DFT results

crystal & symmetry & system & theory & remark & ionization energy [eV] \\
\hline
MgSnCoF$_6$ & P312 & (11$\bar{2}$0) surface plane, 5.3 Å film & r²SCAN & - & 5.91 \\
SrHgO$_2$ & - & (11$\bar{2}$0) surface slab, about 12 Å thick, with Cd for the outermost Hg & HSEsol & - & 5.37 \\
AgCd$_2$GaS$_4$ & I$\bar{4}$2m & (100) surface plane, 11.5 Å film & HSE12 & - & 7.18 \\
Cd2HgS2Te & Imm2 & (100) surface, 12.9 Å film & optB86b-vdW & - & 5.58 \\
InSnCrF$_6$ & P3 & nanosheet, 1 layer & LDA+U & doubtful & 8.45 \\
CdHgZn3Te5 & Cm & (010) surface, 6.6 Å film & HSE06 & - & 5.66 \\
MgCu2SiSe3Te & Cm & (010) surface, 8.2 Å film & HISS & - & 6.48 \\
scandium sesquitelluride & R$\bar{3}$ & (11$\bar{2}$0) surface plane, 10.6 Å film & vdW-DF3-opt1 & - & 5.65 \\
trirutile nickel tantalate & - & (100) surface plane, 4.7 Å film & HSE06 & - & 8.64 \\
PbSnSTe & P2$_1$/m & (010) surface plane, 8.6 Å film & LDA & - & 4.81 \\
TlCrVI$_6$ & P312 & (11$\bar{2}$0) surface plane, 3.5 Å film & PBEsol & doubtful: a label or description may not fit the structure that was computed & 4.98 \\
chromium antimony trisulfide & Pnma & (001) surface plane, 6.3 Å film & HSE06 & - & 5.72 \\
Rb2BaSn2Se4 & C2/m & (100) surface, 8.1 Å film & TASK & - & 4.91 \\
ordered InP$_{0.75}$Sb$_{0.25}$ & R3m & (11$\bar{2}$0) surface plane, 8.5 Å film & HSE06 & - & 5.35 \\
FeAlO$_4$ & I4$_1$md & (110) surface plane, 8.7 Å film & HSEsol & not the ground state & 8.70 \\
ordered In$_{0.4}$Al$_{0.6}$P$_{0.6}$As$_{0.4}$ & Cm & (010) surface plane, 8.1 Å film & PBEsol & - & 5.42 \\